DFT results

- hydroxylated α-cristobalite SiO$_2$(101) (single silanols, 4.9 OH/nm²), band of the O-H stretch of weakly hydrogen-bonded OH bonded to Si (the higher in wavenumber of 2 such; one mode per cell) at the reacting site before the step O-H* + Ir(MeCp)(chd) → O-Ir(chd)* + MeCpH (chd = 1,3-cyclohexadiene), 1.6 nm² supercell: DFT (PBEsol) (remark: not checked against measurements; rough, from few k-points) in-plane IR intensity per cell (x + y) 400 km/mol
- NH$_2$/NH-terminated β-Si$_3$N$_4$(0001) (6.0 NH$_2$ nm⁻², 6.0 NH nm⁻²), band of the antisymmetric Si-N stretch of NH bonded to two Si (one mode per cell) at the reacting site after the step N-H* + Hf(NMe2)4 → N-Hf(NMe2)3* + HNMe2, 1.5 nm² supercell: rev-vdW-DF2 (remark: not checked against measurements; the product may have lower forms) infrared intensity I$_⊥$ (per cell, field perpendicular to the surface plane) 1.9 km/mol
- otherwise Cl-terminated Si(001)-2×1, band of the Si-Si stretch of SiH bonded to two Cl and Si (mixed with the motion of the slab's own bonds; symmetric Si-Cl stretch of Cl bonded to Si; one mode per cell) at the reacting site after the step SiHCl3(g) → SiHCl2* + Cl* (at the two atoms of one dimer (bare Si and bare Si)), 2.4 nm² supercell: DFT (PBEsol) (remark: not checked against measurements; the product may have lower forms; less sure, as it couples to atoms that were held) infrared intensity I$_⊥$ (per cell, field perpendicular to the surface plane) 1.7 km/mol
- hydroxylated hexagonal La2O3(0001), with 10.0 OH per nm², band of the La-O stretch of O bonded to Hf and three La (the higher in wavenumber of 2 such; one mode per cell) at the reacting site after the step O-H* + O-HfCl3* → (O)2HfCl2* + HCl (earlier: HfCl4 binds at O-H and loses Cl as HCl), 1.2 nm² cell: DFT (PBEsol) (remark: not checked against measurements; one of several forms of this termination; the product may have lower forms; less sure, as it couples to atoms that were held; rough, from few k-points) in-plane IR intensity per cell (x + y) 280 km/mol